Within optB88-vdW, ordered Zn0.5Cd0.5O [Cm, #8] (remark: doubtful: it includes the strain energy of another functional's geometry) is found to have a mixing enthalpy with respect to P63mc ZnO and P63mc CdO of 5.854 meV per atom.